{"formula": "Ga3PAsSb", "sg": "Cm, no. 8", "xc": "DFT-PBEsol", "hole effective mass (harmonic mean over directions) [mₑ]": 0.073, "G_Hill [GPa]": 41.04, "aggregate Young's modulus Y (VRH) [GPa]": 102.1, "VRH Poisson's ratio": 0.244, "estimated Vickers hardness (empirical correlation) [GPa]": 6.196}
{"formula": "MoNi3", "sg": "Pmmm, no. 47", "xc": "DFT-PBEsol", "DOS near EF (about ±0.2 eV) [states/eV per atom]": 1.046, "Fermi-surface average of vF [10⁵ m/s]": 2.896, "G_Hill [GPa]": 99.58, "aggregate Young's modulus Y (VRH) [GPa]": 263.6, "intraband plasma frequency ωp (isotropic average) [eV]": 5.295, "direction-averaged ρλ [10⁻¹⁶ Ω m²]": 7.160}
{"formula": "ordered Ta0.25Nb0.75Mo", "sg": "Pmmm, no. 47", "xc": "HSE12s", "DOS near EF (about ±0.2 eV) [states/eV per atom]": 0.552}
{"formula": "Pb2AlTaO6", "sg": "Fm-3m, no. 225", "case": "external pressure of 3 GPa", "xc": "DFT (r2SCAN)", "atomic volume [Å^3/atom]": 11.9}